Computed values

Compound & Symmetry & Case & Functional & Remark & Result \\
\hline
beta-Si$_{3}$N$_{4}$ & #176 & Si-site Hg (HgSi), total spin moment of 1 μB in the -3 charge state and 0 μB in the -4 charge state & DD-r2SCAN & it has rearranged away from the named sites; one charge is never the lowest (negative U); an unsure charge correction & E(-3/-4) - E$_{VBM}$ 5.52 eV; E$_{CBM}$ - E(-3/-4) 1.44 eV \\
Ag_In defect in a free-standing InSe monolayer & - & - & r2SCAN+rVV10 & such values missed their lab check & acceptor ionization energy (0/-1) 1.36 eV; E$_{CBM}$ - E(0/-1) 0.71 eV; CTL (0/-1) w.r.t. vacuum -4.91 eV; E(-1/-2) - E$_{VBM}$ 2.08 eV; E$_{CBM}$ - E(-1/-2) -0.01 eV; CTL (-1/-2) w.r.t. vacuum -4.19 eV \\
GaN & - & Mo at an interstitial site (Mo$_{\mathrm{i}}$) & DD-RSH-CAM & a lower state may be missing; less sure for a partly filled d or f shell; this method missed its lab check & E(+4/+3) - E$_{VBM}$ 0.81 eV; E$_{CBM}$ - E(+4/+3) 2.83 eV; E(+3/+2) - E$_{VBM}$ 2.00 eV; E$_{CBM}$ - E(+3/+2) 1.63 eV; E(+2/+1) - E$_{VBM}$ 2.88 eV; E$_{CBM}$ - E(+2/+1) 0.76 eV \\
Si & - & Si self-interstitial paired with a substitutional As atom (Si$_{\mathrm{i}}$–As$_{\mathrm{Si}}$), lowest-energy configuration for each charge state & HSE06 & the pair may not be bound & E(+3/+1) - E$_{VBM}$ 0.13 eV; pressure derivative of the (+3/+1) level position above the valence-band maximum 4 meV/GPa; linear pressure coefficient of E$_{CBM}$ − ε(+3/+1) -21 meV/GPa \\
baddeleyite (ZrO$_{2}$) & - & H at an interstitial site (H$_{\mathrm{i}}$), lowest-energy configuration for each charge state & HSE06 & not checked against measurements & E(+1/-1) - E$_{VBM}$ 4.02 eV; pressure derivative of the (+1/-1) level position above the valence-band maximum 6 meV/GPa; linear pressure coefficient of E$_{CBM}$ − ε(+1/-1) -9 meV/GPa \\
baddeleyite-type HfO$_{2}$ & - & Hf-site Pb (PbHf) & HSE06 & spin-orbit coupling matters here, and is left out; the host's gap may be too narrow & E(0/-2) - E$_{VBM}$ 3.19 eV; E$_{CBM}$ - E(0/-2) 2.49 eV \\
ordered Ge$_{0.25}$Si$_{0.75}$ & #115 & Si-site Be (BeSi), ordered alloy, Wyckoff 2g, site coordination 2 Si + 2 Ge, d$_{avg}$ = 2.38 Å & r2SCAN with HSE06 band edges & may be too deep; only probably shallow; this method missed its lab check & acceptor ionization energy (0/-1) 0.05 eV; E$_{CBM}$ - E(0/-1) 0.88 eV \\
ordered Ga$_{0.125}$Al$_{0.875}$N & #8 & Cl at an interstitial site (Cl$_{\mathrm{i}}$), alloy with ordered site occupancies & DD-RSH-CAM & a lower state may be missing; this method missed its lab check & E(+1/-1) - E$_{VBM}$ 3.77 eV; E$_{CBM}$ - E(+1/-1) 2.22 eV \\
extra Sr atom in organosilicate glass (SiCOH), CH$_{2}$ bridge fraction 25% & - & mean over the most stable site of each cell & r2SCAN+rVV10 on r2SCAN geometries & not checked against measurements; the glass is a bond-switching model & E(+2/0) - E$_{VBM}$ 3.30 eV \\
InGaZnO$_{4}$ & #10 & missing O atom paired with O-site N (VO–NO), cation-ordered structure, O site coordinated by 2 Ga + 2 Zn (mean distance 1.99 Å) and O site coordinated by 2 Ga + 2 Zn (mean distance 2.03 Å), total magnetic moment 1 μB for q = 0 and 0 μB for q = -1 & DD-r2SCAN & one charge is never the lowest (negative U) & acceptor ionization energy (0/-1) 3.49 eV; E$_{CBM}$ - E(0/-1) 0.59 eV \\
N on O's site in amorphous In-Ga-Zn oxide (In:Ga:Zn = 1:3:2) & - & mean over sites & r²SCAN & a learned potential made the glass; not checked against measurements, and a related check on crystals missed & E(+1/-1) - E$_{VBM}$ 0.69 eV \\
MgO & - & Mg-site Pt (PtMg) & HSE06 & spin-orbit coupling matters here, and is left out; less sure for a partly filled d or f shell; the host's gap may be too narrow & E(+2/+1) - E$_{VBM}$ 2.69 eV; E$_{CBM}$ - E(+2/+1) 3.85 eV; E(+1/0) - E$_{VBM}$ 3.30 eV; donor ionization energy (+1/0) 3.24 eV; acceptor ionization energy (0/-1) 4.82 eV; E$_{CBM}$ - E(0/-1) 1.72 eV \\
ordered GeSe$_{0.75}$S$_{0.25}$ & #2 & Cl at an interstitial site (Cl$_{\mathrm{i}}$), alloy with ordered site occupancies & DD-RSH-CAM & a lower state may be missing; this method missed its lab check & E(+1/-1) - E$_{VBM}$ 0.64 eV; E$_{CBM}$ - E(+1/-1) 0.77 eV \\
Si$_{2}$CN$_{4}$ & #41 & Si-site In (InSi) & r2SCAN with HSE06 band edges + a polaron self-interaction correction & the host's gap may be too narrow; this method missed its lab check & acceptor ionization energy (0/-1) 1.28 eV; E$_{CBM}$ - E(0/-1) 4.49 eV \\
zincblende Si$_{0.5}$Ge$_{0.5}$ & - & Ge self-interstitial (Ge$_{\mathrm{i}}$), ordered compound, not a random alloy, M$_{tot}$(q = +1) = 1 μB, M$_{tot}$(q = 0) = 0 μB, q = +1 in a local, not global, energy minimum & DD-r2SCAN & one charge is never the lowest (negative U); the same atoms are lower as another defect & E(+1/0) - E$_{VBM}$ 0.15 eV; donor ionization energy (+1/0) 0.94 eV \\
Si_S in free-standing monolayer 1T-SnS$_{2}$ & - & - & r2SCAN+rVV10 + SOC & such values missed their lab check & E(-1/-2) - E$_{VBM}$ 2.48 eV; E$_{CBM}$ - E(-1/-2) -0.53 eV; CTL (-1/-2) w.r.t. vacuum -4.63 eV \\